Calculated properties

When aluminum-site arsenic in wurtzite AlN [P6_3mc] (charge state q = 0) is calculated with PBEsol, the distance from As to N (the 3 nearest N) is 1.95 Å, the stretching force constant between As and N (the 3 nearest N) is 8.3 eV/Å², the distance from As to N (the 4th nearest N) is 2.63 Å and the stretching force constant between As and N (the 4th nearest N) is 0.4 eV/Å².